Calculated properties

When gaseous Mn(EtCp)2 is calculated with ωB97M-V//PBE0-D3(BJ) (remark: a ground state's spin is unsure), the energy of the sextet relative to the doublet is 9 kJ/mol.
We ran r2SCAN-D4//PBE0-D3(BJ) on gaseous Mn(iPrCp)2 (remark: a ground state's spin is unsure) and found that its energy of the sextet relative to the doublet is 33.5 kJ/mol.